Computed values

A surface Mo atom (bonded to 10 Mo, and to Ni and C of the adsorbate; 0.1 Å above the adsorbate-free surface's top heavy atom) beside reacted NiCp2 (split into C10H9Ni (on Mo) and H (on Mo)) on clean Mo(110) surface (coverage = 0.89/nm2) was studied in r2SCAN+rVV10 (remark: other products may be lower), where its smallest bonded Mo–Mo distance equals 2.63 angstrom, its maximum Mo–Mo bond length equals 3.43 angstrom, its interatomic distance of the Mo-Ni bond (substrate to adsorbate) equals 2.43 angstrom and its interatomic distance of the Mo-C bond (substrate to adsorbate) equals 2.63 angstrom.